Simulation summary

formula	system	method	remark	ΔH_298 with respect to the isolated reactants [kJ/mol]
pre-reactive complex for the oxidative addition reaction RuCl2(CO)2 + SiH2Cl2 → RuH(SiHCl2)Cl2(CO)2 in the gas phase	spin multiplicity 1	r2SCAN-D4//ωB97X-D3(BJ)	not checked against measurements	-51.9
product complex in the RhF5 + SiCl3F abstraction channel of the gas-phase RhF6 + SiCl3 reaction	triplet multiplicity	ωB97M-V//ωB97X-D3(BJ)	not checked against measurements	-563.1
pre-reaction complex of the gas-phase protolysis Hf(CH3O)Cl3 + CH3OH → Hf(CH3O)2Cl2 + HCl	spin multiplicity 1	ωB97M-V//ωB97X-D3(BJ)	not checked against measurements	-82.7
the reactant complex of the gas-phase ligand exchange GaH2(CH3) + AlH3 → GaH3 + AlH2(CH3)	singlet	PW6B95-D3(BJ)//ωB97X-D3(BJ)	not checked against measurements	-130.1
the reactant complex of the gas-phase protolysis Ta(N(CH3)2)5 + N2H4 → Ta(N(CH3)2)4(NH2NH) + HN(CH3)2	singlet	PW6B95-D3(BJ)//ωB97X-D3(BJ)	not checked against measurements	-52.7
reactant-side complex along the gas-phase abstraction path from WOCl4 + GeH3 to WOCl3 + GeH3Cl	spin doublet	PBE0-D3(BJ)//ωB97X-D3(BJ)	not checked against measurements; strong spin-orbit coupling is left out	-30.0
the product complex of the gas-phase ligand exchange SiH(OCH3)3 + AlH3 → SiH2(OCH3)2 + AlH2(CH3O)	singlet	PW6B95-D3(BJ)//ωB97X-D3(BJ)	not checked against measurements	-129.4
product complex in the Al(CH2)(CH3)2 + NH3 abstraction channel of the gas-phase Al(CH3)3 + NH2 reaction	spin doublet	ωB97M-V//ωB97X-D3(BJ)	not checked against measurements	-129.0
reactant complex of the gas-phase protolysis Ir(EtCp)(CO)2 + HCl → IrCl(CO)2 + EtCpH	singlet; EtCpH: 1-ethylcyclopentadiene	PBE0-D3(BJ)//ωB97X-D3(BJ)	not checked against measurements	-32.3
intermediate of the gas-phase reaction Hf(CH3)2Cp2 + Si(OH)3(Si(OH)3) → Hf(Si(OH)3)(CH3)Cp2 + Si(OH)3(CH3)	singlet, whose only reacting bonds are the old Si-Si and the new Si-C; second reactant: a molecular model of an oxygen vacancy, which is an Si-Si bond; surface modeled: silica	PW6B95-D3(BJ)//ωB97X-D3(BJ)	not checked against measurements	-90.8
intermediate of the gas-phase ligand exchange Rh(acac)(cod) + AlI3 → Rh(cod)I + Al(acac)I2	singlet, with both the old and the new bonds; acac: acetylacetonate, cod: 1,5-cyclooctadiene	PBE0-D3(BJ)//ωB97X-D3(BJ)	not checked against measurements	-147.3
product complex in the HfF3 + SiCl3F abstraction channel of the gas-phase HfF4 + SiCl3 reaction	spin doublet	r2SCAN-D4//ωB97X-D3(BJ)	not checked against measurements; strong spin-orbit coupling is left out	-30.7
the reactant complex of the gas-phase abstraction WO2Cl2 + GeH3 → WO2Cl + GeH3Cl	doublet	ωB97M-V//ωB97X-D3(BJ)	not checked against measurements; strong spin-orbit coupling is left out	-15.9
reactant complex of the gas-phase protolysis MoHCp2I + HI → MoCp2I2 + H2	spin multiplicity 1	r2SCAN-D4//ωB97X-D3(BJ)	not checked against measurements	-23.3
post-reactive complex in the gas-phase reaction of SiH3N(CH3)2 with CH3C(O)OH to give SiH3OC(CH3)(O) and HN(CH3)2	spin multiplicity 1	r2SCAN-D4//ωB97X-D3(BJ)	not checked against measurements	-72.6
reactant-complex minimum on the gas-phase potential energy surface for the protolysis WCl5 + CH3C(O)OH → W(CH3C(O)O)Cl4 + HCl	spin doublet	PBE0-D3(BJ)//ωB97X-D3(BJ)	not checked against measurements; strong spin-orbit coupling is left out	-93.1
reactant complex of the gas-phase protolysis SiF(CH3)2(N(CH3)2) + HF → SiF2(CH3)(N(CH3)2) + CH4	spin multiplicity 1	PBE0-D3(BJ)//ωB97X-D3(BJ)	not checked against measurements	-46.0
pre-reaction complex of the gas-phase protolysis TaBr4F + HF → TaBr3F2 + HBr	spin multiplicity 1	ωB97M-V//ωB97X-D3(BJ)	not checked against measurements	-29.0
product complex for the gas-phase ligand-exchange reaction Ta(CH3O)2(CH3)3 + Al(CH3)3 → Ta(CH3O)(CH3)4 + Al(CH3O)(CH3)2	spin multiplicity 1	r2SCAN-D4//ωB97X-D3(BJ)	not checked against measurements	-93.0
intermediate of the gas-phase ligand exchange Ni(EtCp)2 + Al(CH3)3 → Ni(EtCp)(CH3) + Al(EtCp)(CH3)2	triplet PES, product bonds already made and reactant bonds still in place	PBE0-D3(BJ)//ωB97X-D3(BJ)	not checked against measurements	2.5
the reactant complex of the gas-phase addition Mo((CH3)3CN)2(N(CH3)2)2 + N2H4 → Mo((CH3)3CNH)((CH3)3CN)(N(CH3)2)2(NH2NH)	singlet	PBE0-D3(BJ)//ωB97X-D3(BJ)	not checked against measurements	-23.5
initial complex of BH2Br with AlH3 on the gas-phase ligand-exchange pathway to BH3 + AlH2Br	spin multiplicity 1	ωB97M-V//ωB97X-D3(BJ)	not checked against measurements	-123.7
the reactant complex of the gas-phase oxidative addition Ir(EtCp)(CO) + HCl → IrH(EtCp)Cl(CO)	triplet	ωB97M-V//ωB97X-D3(BJ)	not checked against measurements; strong spin-orbit coupling is left out	-22.8
product complex of the gas-phase ligand exchange TiHCpCl2 + SiH4 → TiH2CpCl + SiH3Cl	spin multiplicity 1	ωB97M-V//ωB97X-D3(BJ)	not checked against measurements	52.2